## monoclinic Ti<sub>2</sub>VMoC<sub>4</sub> [P2/m]
HSE results
DOS within ~0.2 eV of E<sub>F</sub>: 0.310 states/eV per atom

## Ti5Co [P4/mmm]
AM05 results
V/N: 15.2 Å^3/atom